We ran WC on KLiNb2O6 (space group R3) (remark: doubtful: it includes the strain energy of another functional's geometry) and found that its mixing energy relative to LiNbO3 and KNbO3 in the R-3 structure is 14.19 meV atom⁻¹.